Computed values

wurtzite zinc monoxide (#186), Li$_{\mathrm{Zn}}$–Si$_{\mathrm{Zn}}$ complex, charge +1, Cs symmetry, local vibrational mode: the 5th highest of 8 found about its light atoms, in a phonon gap by r²SCAN (remark: further local modes may be missing) -> share of the mode's kinetic energy (on an O 1.92 Å from the defect's Li) 0.21, share of the mode's kinetic energy (on an O 1.93 Å from the defect's Li) 0.20, share of the mode's kinetic energy (on the defect's Li) 0.13, share of the mode's kinetic energy (on an O 1.67 Å from the defect's Si, the higher in share of 2 such) 0.04, share of the mode's kinetic energy (on an O 1.67 Å from the defect's Si, the lower in share of 2 such) 0.04, share of the mode's kinetic energy (on an O 1.64 Å from the defect's Si) 0.03
cristobalite-like GeSe2 (I-42d), interstitial Au, in the growth that favours it most, with chemical potentials relative to the elements of 0 eV for Au by r²SCAN+rVV10 with HSE06 band edges (remark: a lower state may be missing; not checked against measurements) -> formation energy with Fermi level at valence band top (charge +1) -0.38 eV, formation energy with Fermi level in mid gap 0.81 eV
regular Hf-O bond near the interface of HfO$_2$ on Si(001), 1.7 Å into the amorphous HfO2 from interface 1, the upper (001) face of Si against HfO2, total charge 0, reaction: Hf-O + NH3 → Hf-NH2 + H-O by HSE06 (remark: one path at one site in one model; the bonds that change differ from those named; not checked against measurements) -> energy of the initial state relative to the neutral site alone and NH3 in the gas 1.16 eV, energy of the transition state relative to the neutral site alone and NH3 in the gas 2.67 eV, energy of the final state relative to the neutral site alone and NH3 in the gas 2.24 eV
isolated W adatom on Cu(100) covered with 0.25 ML of S by r²SCAN+rVV10 (remark: this method missed its lab check on metal adatoms; the adatom is metastable, as it's lower once it enters or rearranges the surface; the added element's arrangement is assumed) -> adsorption energy from the free atom (negative if bound) -4.732 eV